Simulation summary

HSE06 hybrid DFT run on Cs2KCo3Se6 (C2/m), +2.4% biaxial strain in the (100) plane, other dimensions held finished: theoretical energy gap = 1.45 eV
r²SCAN+D4 run on MgGa2SiN4 (I-42m), biaxially strained by -1.5% in the (001) plane finished: theoretical energy gap = 3.44 eV
GLLB-SC run on BaPb3S4 (Cmmm) finished: theoretical energy gap = 1.89 eV
HSE06 hybrid DFT run on Mg2CoAl3 (P63/mmc) finished: theoretical energy gap = 0.00 eV
HSE06 hybrid DFT run on Na2PdF6 (P-3m1) finished: theoretical energy gap = 4.34 eV
PBEsol+SOC run on Ti3TaSn2 (P-3m1) finished: theoretical energy gap = 0.00 eV
r2SCAN meta-GGA run on MgCdZn2TeS3 (Cm) finished: theoretical energy gap = 1.67 eV
r2SCAN meta-GGA run on Pb5C4Ge (I-4) finished: theoretical energy gap = 0.00 eV